| crystal | symmetry | system | functional | remark | binding energy of an extra hydrogen atom to the host lattice [eV] |
|---|---|---|---|---|---|
| rhombohedral ordered Mg0.5Cd0.5O | R-3m | interstitial H (H_i) | r²SCAN | may include the filling of a band | -1.72 |